Calculated properties

With TASK, we obtain for BaMnGa2Ge (space group P2/m) a density of electronic states g(E) within roughly 0.4 eV on either side of the Fermi level of 0.353 states/eV per atom.

With r²SCAN, we obtain for a tungsten atom occupying a platinum lattice site in L12-ordered Fe3Pt (1 in 8) a density of electronic states g(E) within roughly 0.4 eV on either side of the Fermi level of 0.901 states/eV per atom, a spin polarisation of the electronic states near the Fermi level of -63.43 %, a net magnetic moment of the simulation cell (spin only) of 71.71 Bohr magnetons and a maximum spin magnetic moment on a single atom of 3.073 Bohr magnetons.